Simulation summary

* LaCeCu2Ge2 in P-6m2: MACE-MPA-0 (machine-learned potential) lowest optical phonon frequency at Γ (imaginary shown as negative) 45.16 cm⁻¹